DFT results

According to r2SCAN ΔSCF on r2SCAN+rVV10 geometries, an F atom (bonded to Si; one of 2 alike) of intact adsorbed SiF4 on fluorinated monoclinic HfO2(001), with 7.6 bridging F per nm² (coverage 0.95 per nm²) (remark: its lab check passed, but had no case like this; one of several forms of this termination; the surface is metastable, as it has a lower form; at best metastable, as a reacted form is lower) has an E_B(F 1s) (adsorbate-free surface E_vac = 0, calibrated to one experimental line) of 692.18 eV.